{"formula": "Au2Pd9Pt", "sg": "P4/mmm", "case": "neutral vacancy on the Pd sublattice (site 3 of 4), 24-atom host supercell", "xc": "TM", "average DOS within approximately ±0.4 eV of the Fermi level [states/eV per atom]": 1.487}
{"formula": "Al2ZnNi3", "sg": "P4/mmm", "case": "Cu substituting for Al, on 1 of 8 sublattice sites", "xc": "r²SCAN", "average DOS within approximately ±0.4 eV of the Fermi level [states/eV per atom]": 0.508}
{"formula": "C40 TaSi2", "xc": "LDA", "average DOS within approximately ±0.4 eV of the Fermi level [states/eV per atom]": 0.303}
{"formula": "PtPdSi", "sg": "P4/nmm", "case": "neutral Pt-on-Pd antisite, 24-atom cell", "xc": "optB88-vdW", "average DOS within approximately ±0.4 eV of the Fermi level [states/eV per atom]": 0.215}
{"formula": "CuNi2Ag3Al2", "sg": "Pmm2", "xc": "N12", "average DOS within approximately ±0.4 eV of the Fermi level [states/eV per atom]": 0.418}
{"formula": "WP2", "sg": "C2/m", "case": "Sn substituting for P (8-fold site), 1 in 24", "xc": "r2SCAN+SOC", "average DOS within approximately ±0.4 eV of the Fermi level [states/eV per atom]": 0.316}
{"formula": "Sn5Te6", "sg": "C2/m", "case": "P substituting for Te (site 1 of 2), on 1 of 18 sublattice sites", "xc": "LDA", "average DOS within approximately ±0.4 eV of the Fermi level [states/eV per atom]": 0.511}
{"formula": "InTa4C3", "sg": "P63/mmc", "xc": "HSE", "average DOS within approximately ±0.4 eV of the Fermi level [states/eV per atom]": 0.234}
{"formula": "GaIn4Te3Se2", "sg": "C2/m", "case": "neutral Ga-on-In antisite (site 1 of 2), 30-atom host supercell", "xc": "LDA", "average DOS within approximately ±0.4 eV of the Fermi level [states/eV per atom]": 0.437}
{"formula": "MoTiZr2C4", "sg": "R3m", "case": "B substituting for C (next to 3 Mo and 3 Zr), on 1 of 16 sublattice sites", "xc": "r²SCAN", "average DOS within approximately ±0.4 eV of the Fermi level [states/eV per atom]": 0.248}
{"formula": "TiSc5As6", "sg": "C2/m", "case": "neutral As interstitial, 36-atom host supercell", "xc": "GGA-PBEsol", "remark": "doubtful: the cell isn't fully relaxed", "average DOS within approximately ±0.4 eV of the Fermi level [states/eV per atom]": 0.347}
{"formula": "TaS2", "sg": "R-3m", "case": "In substituting for Ta, 8.33% In", "xc": "optB88-vdW", "remark": "doubtful: the cells may differ in a second way, such as a distortion that only some of them made, so their differences needn't come from the stated change", "average DOS within approximately ±0.4 eV of the Fermi level [states/eV per atom]": 0.318}
{"formula": "Mg4FePt5Pd4", "sg": "Cm", "case": "middle pair", "xc": "GGA-PBEsol", "average DOS within approximately ±0.4 eV of the Fermi level [states/eV per atom]": 0.622, "spin polarization ratio near the Fermi energy [%]": -23.94, "total magnetic moment per cell [μ_B]": 7.146, "highest spin magnetic moment among all atomic sites [μ_B]": 3.117, "pair interaction energy E_int (negative values indicate attraction) [eV]": 0.946}
{"formula": "Rh3IrCa2", "sg": "R-3m", "case": "neutral vacancy on the Ir sublattice, 24-atom host supercell", "xc": "r2SCAN-L", "remark": "doubtful: the average over energy may be far from the value at the Fermi level itself, and can even change the other way", "average DOS within approximately ±0.4 eV of the Fermi level [states/eV per atom]": 0.970}
{"formula": "L21 AlCo2Nb", "case": "Ge substituting for Al, on 1 of 8 sublattice sites", "xc": "GGA-PBEsol", "average DOS within approximately ±0.4 eV of the Fermi level [states/eV per atom]": 0.555, "total magnetic moment per cell [μ_B]": 16.79, "highest spin magnetic moment among all atomic sites [μ_B]": 1.060}
{"formula": "L12 Ni3Ge", "case": "Co substituting for Ge, on 1 of 8 sublattice sites", "xc": "BEEF-vdW", "average DOS within approximately ±0.4 eV of the Fermi level [states/eV per atom]": 0.857, "spin polarization ratio near the Fermi energy [%]": -27.28, "total magnetic moment per cell [μ_B]": 5.425, "highest spin magnetic moment among all atomic sites [μ_B]": 1.968}
{"formula": "PuSe", "sg": "Fm-3m", "xc": "rMS-RPBEl", "average DOS within approximately ±0.4 eV of the Fermi level [states/eV per atom]": 2.889, "spin polarization ratio near the Fermi energy [%]": 93.54, "highest spin magnetic moment among all atomic sites [μ_B]": 5.524}
{"formula": "W2Ag2CuAl3", "sg": "P4mm", "xc": "LDA", "average DOS within approximately ±0.4 eV of the Fermi level [states/eV per atom]": 0.607}
{"formula": "Zn2AuBaGe", "sg": "I4mm", "case": "Ag substituting for Au, on 1 of 5 sublattice sites", "xc": "GGA-PBEsol", "average DOS within approximately ±0.4 eV of the Fermi level [states/eV per atom]": 0.385}
{"formula": "Cu2Mg2Ca", "sg": "P-1", "xc": "HSE", "average DOS within approximately ±0.4 eV of the Fermi level [states/eV per atom]": 0.402}
{"formula": "MoP2", "sg": "Cmc21", "xc": "revTPSS", "average DOS within approximately ±0.4 eV of the Fermi level [states/eV per atom]": 0.179}
{"formula": "FePd3", "sg": "P63/mmc", "case": "Ru substituting for Fe, 1 in 6", "xc": "HSE", "average DOS within approximately ±0.4 eV of the Fermi level [states/eV per atom]": 0.321, "spin polarization ratio near the Fermi energy [%]": -35.46, "total magnetic moment per cell [μ_B]": 25.21, "highest spin magnetic moment among all atomic sites [μ_B]": 3.838}
{"formula": "SnMoSe3Te", "sg": "P3m1", "xc": "LDA", "average DOS within approximately ±0.4 eV of the Fermi level [states/eV per atom]": 0.267}
{"formula": "Au3Ni", "sg": "C2/m", "case": "Pd substituting for Ni, on 1 of 8 sublattice sites", "xc": "GGA-PBEsol", "average DOS within approximately ±0.4 eV of the Fermi level [states/eV per atom]": 0.728}